DFT-r2SCAN predicts that Tb2Ni2PbSb [P-4m2] (remark: 4f moments left out) has a magnetization M of 0.00 Bohr magnetons per atom.